First-principles data

Formula	Space group	Functional	Average volume per atom [Å³/atom]
CaAu7	Fm-3m, No. 225	DFT (r2SCAN)	18.4
SrIn2Sn	P4/mmm, No. 123	DFT (r2SCAN)	28.2
La8As5P	I-4, No. 82	r²SCAN+rVV10	27.3
Cu3SnBr2F6	C2/m, No. 12	DFT (r2SCAN)	18.8
Li2AgNiF6	P1, No. 1	r²SCAN+U	11.2
Ba2GaAmSe5	P-1	r²SCAN+rVV10	29.5
Y2Ni3PdGa4	P-4m2, No. 115	DFT (r2SCAN)	16.5
Ca2NiRhGe4	Amm2, No. 38	DFT (r2SCAN)	18.5